First-principles data

## trigonal Rb<sub>2</sub>MgFeH<sub>6</sub> [P-3m1, trigonal]
MACE-MPA-0+D3(BJ) (machine-learned potential) results
formation energy: -0.31 eV per atom